DFT results

Ta2NbN3 (P-6), neutral Nb vacancy, 36-atom cell; PBE; density of states within about 0.4 eV of the Fermi level: 0.199 states/eV per atom
zirconium chloronitride, substitutional I impurity at the Cl site (I$_{Cl}$) in a sheet, site fraction 1/8; PBEsol (remark: doubtful); electron affinity: 4.58 eV
ordered In$_{0.8}$Ga$_{0.2}$As$_{0.4}$Sb$_{0.6}$ (Cm), neutral In on the As site (In$_{As}$) (site 2 of 2), supercell size: 30 atoms, reference: pure elements; LDA (remark: doubtful: it includes the strain energy of another functional's geometry); formation energy: 1.53 eV
beryllium dichloride (C2/c), substitutional S impurity at the Cl site (S$_{Cl}$), site fraction 1/20; r2SCAN+D3(BJ); substitution energy: 2.65 eV
TiSSe (P3m1), sheet, 1 layer; PBEsol; work function: 5.46 eV
CrB-type CaSi (Cmcm), (001) surface, 7.7 Å film; r2SCAN+D3(BJ); work function: 3.54 eV
β-LiPb (Pm-3m), (110) surface, 14.9 Å film; r2SCAN+D3(BJ) (remark: doubtful: it includes the strain energy of another functional's geometry); surface energy: 0.63 J/m²
KSbS$_{2}$(001) surface (C2/c), 8.9 Å slab; HSE06@PBE; ionization potential: 5.13 eV
KNaNiF6 (F-43m); r²SCAN; density: 3.316 g/cm³; mean distance to the nearest neighbour: 1.997 Å; lattice constant a: 7.777 Å; mean distance from K to its 12 nearest neighbours: 2.754 Å; mean distance from Na to its 12 nearest neighbours: 2.754 Å
Ga$_{2}$AsCl(100) surface (Pmn2$_{1}$), 7.9 Å slab; revPBE+D3(BJ); electron affinity: 3.88 eV
HfTi2Fe (P4/mmm); LDA; density of states within about 0.2 eV of the Fermi level: 1.069 states/eV per atom; mean Fermi velocity: 2.999 10⁵ m/s; shear modulus (Hill average): 58.63 GPa; Young's modulus (Hill average): 155.7 GPa; elastic constant C11: 284.3 GPa; elastic constant C12: 84.88 GPa
1T-HfS2 (P-3m1), sheet, 2 layers; LDA; electron affinity: 5.58 eV
TaNbN (P3m1); PBEsol; density of states within about 0.2 eV of the Fermi level: 0.372 states/eV per atom; mean Fermi velocity: 6.494 10⁵ m/s
Cu3Se2 (Cm), neutral Cu vacancy (8-fold site), 30-atom cell, Cu-rich; PBE; formation energy: 0.08 eV
Th2CeO6 (Immm), (001) surface, 11.7 Å film; SevenNet-l3i5 (machine-learned potential); surface energy: 1.14 J/m²
Au$_{2}$AgSn(11$\bar{2}$0) surface (P$\bar{6}$m2), 4.2 Å slab; PBEsol; calculated band gap: 0.00 eV
ZrVS$_{8}$ (P422); PBE; density of states within about 0.4 eV of the Fermi level: 0.312 states/eV per atom
2H-gold, substitutional In (In$_{Au}$), site fraction 1/36; PBE (remark: doubtful); density of states within about 0.4 eV of the Fermi level: 0.304 states/eV per atom
In$_{2}$AlP$_{2}$As(11$\bar{2}$0) surface (P3m1), 4.2 Å slab; HSE06@PBE; calculated smallest direct gap: 2.688 eV
ordered Sn$_{0.125}$Si$_{0.375}$Ge$_{0.5}$ (P$\bar{4}$3m), substitutional Mg impurity at the Sn site (Mg$_{Sn}$), site fraction 1/4; PBE (remark: doubtful: it includes the strain energy of another functional's geometry); substitution energy: 1.19 eV
rutile (titanium(IV) oxide); PBE; formation energy: -3.02 eV per atom [lab value: formation enthalpy -944.75 kJ/mol, or -3.2639 eV/atom (rutile, 298 K)]
InGa$_{3}$Al$_{2}$As$_{6}$ (P3m1); PBE; calculated gap between filled and empty levels: 0.077 eV
Hf4PtCd (C2/m); PBEsol; shortest distance between two atoms: 2.856 Å
Ge2N2O (Imm2), (110) surface, 11.8 Å film; PBE; electron affinity: 5.12 eV
VNbC$_{2}$(11$\bar{2}$0) surface (P$\bar{6}$m2), 7.6 Å slab; PBEsol; surface energy: 3.25 J/m²
YPb$_{2}$TaO$_{6}$ (Amm2); SevenNet-l3i5+D3(BJ) (machine-learned potential); volume: 15.7 Å³ per atom
MnP-type MoAs (Pnma); PBEsol; density of states within about 0.2 eV of the Fermi level: 0.615 states/eV per atom
ordered MgGa$_{1.5}$Al$_{0.5}$O$_{4}$ (Cm); SevenNet-0 (machine-learned potential); bulk modulus: 164 GPa
Ba$_{3}$Cd$_{2}$Sb$_{4}$(010) surface (C2/m), 9.9 Å slab; PET-OMat-S (machine-learned potential); surface energy: 0.46 J/m²
OsRuB4 (Pmm2), (110) surface, 7.3 Å film; PBEsol; work function: 5.46 eV
BAlP2 (R3m), (11-20) surface, 8.8 Å film; PBE (remark: doubtful: it includes the strain energy of another functional's geometry); surface energy: 0.68 J/m²
orthorhombic barium dihydride(010) surface, 6.2 Å slab; PBE; ionization potential: 3.57 eV